When tetragonal Mg4Ca5Sr (space group P4/mmm, #123) is calculated with PBEsol, the bulk modulus B_0 is 23 GPa.

When tetragonal Ca2PoTe (space group P4/mmm, #123) is calculated with r²SCAN, the bulk modulus B_0 is 38 GPa.